Task: estimate the PET-OMat-S (machine-learned potential) result for Na₃AuTe₂ [R-3c].
Answer: K_0 19 GPa

Q: What does HSE06 give for Co₆Zn₃Si₂Ge [Cmmm]?
A: The K_0 is 203 GPa.

Task: estimate the HSEsol result for Ti3Pt2Al [P4/mmm].
Answer: K_0 186 GPa

Q: What does PET-OMat-S (machine-learned potential) give for Ni₂CuAl₃ [Cmmm]?
A: The K_0 is 144 GPa.

Task: estimate the PBEsol result for PbGe3 [I-42d].
Answer: K_0 52 GPa

Task: estimate the PBEsol result for RhAsSe [P2₁3].
Answer: K_0 152 GPa

Task: estimate the PBEsol result for NiPd5Ag2 [P2/m].
Answer: K_0 179 GPa

Task: estimate the r2SCAN result for Zr3Pb [Cmcm].
Answer: K_0 102 GPa

Q: What does PBEsol give for VCu₃ [Pm-3m]?
A: The K_0 is 155 GPa.

Q: What does PBEsol give for ordered Cs₀.₂K₀.₈Cl [Immm]?
A: The K_0 is 17 GPa.

Task: estimate the PBEsol result for Cd6S5Se [P-3m1].
Answer: K_0 82 GPa

Q: What does SOGGA give for NaCa2SbO [P4/mmm]?
A: The K_0 is 57 GPa.